monoclinic P21/c HfO2 with 3.12% Si substitution on the cation sublattice and 1.56% uncompensated vacancies on the O sublattice, stress-free, one quasi-random Hf31SiO63 cell; DFT (r2SCAN) (remark: not checked against measurements); shortest pseudocubic lattice parameter: 5.132 Å; intermediate edge length of the pseudocubic cell: 5.158 Å; largest pseudocubic lattice parameter: 5.317 Å
tetragonal (P42/nmc) HfO2 with In on 6.25% of the cation sites and compensating vacancies on 1.56% of the O sites, stress-free, one quasi-random Hf30In2O63 cell; r2SCAN+rVV10 (remark: not checked against measurements; the tetragonal cell is distorted, and is tetragonal only on average); shortest pseudocubic lattice parameter: 5.057 Å; intermediate edge length of the pseudocubic cell: 5.078 Å; largest pseudocubic lattice parameter: 5.178 Å
tetragonal (P42/nmc) Hf0.5Zr0.5O2 doped with W on 12.5% of the cation sites and charge-compensating vacancies on 6.25% of the cation sites, stress-free, one quasi-random Zr14Hf12W4O64 cell; hybrid DFT (HSE06) (remark: not checked against measurements; the tetragonal cell is distorted, and is tetragonal only on average); shortest pseudocubic lattice parameter: 5.081 Å; intermediate edge length of the pseudocubic cell: 5.140 Å; largest pseudocubic lattice parameter: 5.144 Å
polar orthorhombic (Pca21) ZrO2 with Sr on 3.12% of the cation sites and compensating vacancies on 1.56% of the O sites, clamped to the polar phase's (111) plane at +1% biaxial strain, in its own lowest orientation, one quasi-random Zr31SrO63 cell; r2SCAN+rVV10 (remark: not checked against measurements); shortest pseudocubic lattice parameter: 5.086 Å; intermediate edge length of the pseudocubic cell: 5.122 Å; largest pseudocubic lattice parameter: 5.304 Å